DFT results

crystal; symmetry; functional; formation enthalpy [eV per atom]
InAl2P2As; P3m1; PET-MAD-S 1.6 (machine-learned potential); -0.5